Calculations on holes in ordered CdTe<sub>0.2</sub>S<sub>0.8</sub> (space group R3m, no. 160) with HSE06 + spin-orbit coupling yield a highest power factor over relaxation time (300 K) of 3.0 ×10¹⁰ W/(m K² s), a highest power factor over relaxation time (600 K) of 5.1 ×10¹⁰ W/(m K² s) and a highest power factor over relaxation time (900 K) of 6.7 ×10¹⁰ W/(m K² s).
With PBEsol + spin-orbit coupling, we obtain for Au2HfIn (space group Fm-3m) an electron phonon coupling lambda of 0.51, a three lowest branches share of lambda of 60 %, a superconducting temperature of 0.50 K, a superconducting temperature anisotropic of 0.50 K, a superconducting temperature by McMillan's formula of 0.58 K and a superconducting temperature by Allen and Dynes formula of 0.59 K.